hexagonal Ti₂AlC in P6₃/mmc, Bᵢ diffusion, fast-diffusion direction, which lies in the (001) plane, B₂H₆/H₂ atmosphere at 1 bar per gas, dilute-limit model excluding compound formation | PBEsol + harmonic transition-state theory on rescaled r²SCAN geometries and vibrations (remark: not checked against measurements; beyond the dilute limit, so only a formal value) | log10 P (permeability in atoms/m/s, T = 100 °C) 12.0 | log10 P (permeability in atoms/m/s, T = 400 °C) 19.1 | log10 P (permeability in atoms/m/s, T = 800 °C) 22.5
reaction MoHCp2* → MoH(Cp)* + (Cp)* on Si-terminated tetragonal MoSi2(112) | rev-vdW-DF2 | d(Mo–C) at the transition state for the bond being cleaved 2.58 Å | magnitude of the TS imaginary frequency with the slab atoms held fixed 163 1/cm | Bader charge on the adsorbate in the transition state (net) -1.17 e | ZPE correction to the forward barrier -0.09 eV
H atom transfer from adsorbed CH₃CH₂CH₂CH₃ to the Si-terminated C54-TiSi₂(111) surface, leaving CH₃CH₂CH₂CH₂* | r²SCAN+rVV10//rev-vdW-DF2 (remark: the same calculation in rev-vdW-DF2 missed its lab check) | activation energy (E_a) relative to the adsorbed reactant state 1.49 eV | transition-state energy relative to the gas-phase reactant 1.12 eV
gas-phase ion-pair dissociation e⁻ + CH₂FI → CH₂I⁺ + F⁻ + e⁻ | ωB97M-V//ωB97X-D3(BJ) (remark: not checked against measurements) | thermodynamic threshold energy at 0 K 9.65 eV
gaseous WSCl4⁺, doublet, cation of: tetrachlorosulfidotungsten | ωB97X-D3(BJ) | r(W-S) 2.225 Å | smallest tungsten–chlorine internuclear separation (central atom to ligand) 2.190 Å | longest W(center)–Cl(ligand) distance 2.241 Å | Cl-W-Cl bond angle (min.) 95 deg | largest chlorine–tungsten–chlorine bond angle 161 deg | θ_min(Cl–W–S) 80 deg
Si(110):H (1 H per top Si), etch step (*Si)(*SiH)SiF2 + HF(g) + HF(g) → (*SiH)SiF3 + *SiH + HF(g) (HF breaking the Si-Si back bond, with a second HF as the proton's relay; once the site has reacted with 1 HF), supercell cross-section 1.25 nm² | r²SCAN+rVV10 (remark: this method missed its lab check on barriers; a higher saddle may lie on the way) | activation energy from the adsorbed state 1.34 eV | E_TS (relative to separated reactants) 0.59 eV | activation barrier in the backward direction from an intermediate 2.84 eV
PhSH adsorbed on bare θ-TaN(0001), ending in Ta, molecular adsorption, coverage 1.12 nm⁻² | vdW-DF2 (remark: the surface is metastable, as it has a lower form; at best metastable, as a reacted form is lower in r2SCAN+rVV10) | shortest bond from adsorbate C to surface Ta 2.27 Å
gas-phase reaction P(iPr)3 → PH(iPr)2 + propene | transition-state theory on CCSD(T)//PBE0-D3(BJ) (remark: not checked against measurements) | log10 of the high-pressure-limit rate constant in s⁻¹ at 200 °C -19.6 | log10 of the high-pressure-limit rate constant in s⁻¹ at 300 °C -13.8 | log10 of the high-pressure-limit rate constant in s⁻¹ at 400 °C -9.8